Computed values

compound; case; functional; remark; result
bare Ru(0001); "reaction C3H7O* → C3H6O + H* at a full inhibitor layer of isopropanol (bound by iPrOH → C3H7O* + ½ H2; 3.8 per nm²), 1.57 nm² cell"; r²SCAN+rVV10; -; "qB(reacting C, TS) from Bader charge analysis 0.89 e; qB(reacting O, TS) from Bader charge analysis -1.20 e; qB(reacting H, TS) from Bader charge analysis -0.23 e"
methylated amorphous SiO2 with 2.8 Si-CH3/nm² and 1.4 OH/nm² (model of SiOCH); "reaction C-H* + RuO4 → C-(RuO4·H)* at a full inhibitor layer of butylphosphonic acid (bound by BuPO3H2 + OH* → PC4H10O3* + H2O; 0.7 per nm²), 1.45 nm² cell"; r²SCAN+rVV10; "one patch of a glass that a learned potential made; the slab may have a lower form"; "qB(reacting C, TS) from Bader charge analysis -0.86 e; qB(reacting H, TS) from Bader charge analysis 0.42 e"
bare Mo(110); "reaction MoO2(acac)2 → C10H13MoO6* + H* (by C-H scission; MoO2(acac)2 = bis(acetylacetonato)dioxomolybdenum), 1.54 nm² cell"; r²SCAN+rVV10; other bonds change too; "qB(reacting C, TS) from Bader charge analysis -0.13 e; qB(reacting H, TS) from Bader charge analysis -0.17 e"
otherwise H-covered (11-20) surface of 4H-SiC; reaction Br* + H* → HBr(g) (recombinative desorption) at two bonded surface atoms (Si-Br and C-H), 1.07 nm² cell; r²SCAN+rVV10; the saddle may be that of another motion; "net charge of the reacting C atom from Bader analysis of the transition state -2.78 e; net charge of the reacting Si atom from Bader analysis of the transition state 2.73 e; net charge of the reacting H atom from Bader analysis of the transition state 0.16 e; net charge of the reacting Br atom from Bader analysis of the transition state -0.10 e"
clean Cu(111); "reaction [C6H12S]H* + RuO4 → [C6H12S]ORuO2(OH)* at a full inhibitor layer of hexanethiol (bound by HexSH → C6H13S* + ½ H2; 6.1 per nm²), 1.48 nm² cell"; r²SCAN+rVV10; -; "qB(reacting C, TS) from Bader charge analysis -0.22 e; qB(reacting H, TS) from Bader charge analysis 0.40 e"
clean W(110); "reaction Ru(tmm)(CO)3 → C7H5O3Ru* + H* (by C-H scission; Ru(tmm)(CO)3 = tricarbonyl(trimethylenemethane)ruthenium) at a full inhibitor layer of (dimethylamino)trimethylsilane (bound by SiMe3(NMe2) → SiC5H14N* + ½ H2; 2.0 per nm²), 1.48 nm² cell"; r²SCAN+rVV10; -; "qB(reacting C, TS) from Bader charge analysis -0.53 e; qB(reacting H, TS) from Bader charge analysis -0.13 e"
bare TiN(100) slab; "reaction C5H4N* + H2 → pyridine + H* at a full inhibitor layer of pyridine (bound by pyridine → C5H4N* + ½ H2; 4.5 per nm²), 1.78 nm² cell"; r²SCAN+rVV10; -; "qB(reacting C, TS) from Bader charge analysis 0.20 e; qB(reacting N, TS) from Bader charge analysis -1.31 e"